With HSE, we obtain for BiY$_2$O$_2$ (I4/mmm) an average volume per atom of 20.1 Å3/atom.